Fe2CoCu (space group Pmmm) / DFT (PBEsol) / total magnetic moment per atom 1.57 μ_B/atom
LiSbBr4 (space group R-3m) / PBE+D3(BJ) / calculated band gap 0.00 eV